Simulation summary

Calculations on Er2Zr2O7 [C2/m, #12] with DD-RSH-CAM yield a magnetic moment per atom of 0.55 Bohr magnetons per atom.
Calculations on CaNi3 [R-3m] with DFT-PBEsol (remark: doubtful) yield a magnetic moment per atom of 0.19 Bohr magnetons per atom.
Calculations on RbAg2Cl3 [Immm, #71] with SCAN+rVV10 (remark: doubtful: it includes the strain energy of another functional's geometry) yield an E_form of -1.15 eV/atom.
Calculations on rhombohedral elemental antimony [R-3m, #166] with HISS yield an electronic density of states near the Fermi level (within about 0.4 eV) of 0.103 states/eV per atom.
With MACE-MPA-0 (machine-learned potential), we obtain for TiNb2Co4Ge4 [Imm2, #44] a compression modulus of 201 GPa.
With HISS, we obtain for a neutral Cu-on-Pt antisite (next to 8 Cu and 4 Pt) in Pt3Cu5 [Cmmm] (32-atom cell) an electronic density of states near the Fermi level (within about 0.4 eV) of 0.296 states/eV per atom.
Calculations on Te substituting for Se (site 1 of 4) in GeBi4Se7 [P-3m1] (1 in 21) with DFT (LDA) (remark: doubtful: it includes the strain energy of another functional's geometry) yield a substitution energy of 0.56 eV.
Calculations on the (110) surface of MoNi2Al [P4/mmm] (5.7 Å film) with DFT-r2SCAN yield an electronic density of states near the Fermi level (within about 0.2 eV) of 0.764 states/eV per atom.
With HISS, we obtain for a (100)-oriented surface of CaPdCuGa2 [I-4m2, #119] (4.2 Å thick film) an electronic density of states near the Fermi level (within about 0.2 eV) of 0.443 states/eV per atom.
With MACE-MPA-0 (machine-learned potential), we obtain for SrCaPd2P2 [Pmm2, #25] a compression modulus of 74 GPa.
With HSEsol, we obtain for the (100) surface of Zr2Ni2Sn [P42/mnm] (14.0 Å film) (remark: doubtful: it includes the strain energy of another functional's geometry) a surface energy σ of 2.18 J/m2.
With DFT-PBEsol, we obtain for a (010) film of V4Ni2P3 (about 10 Å thick ({10-10} on the underlying hexagonal axes)) an electronic density of states near the Fermi level (within about 0.2 eV) of 0.902 states/eV per atom.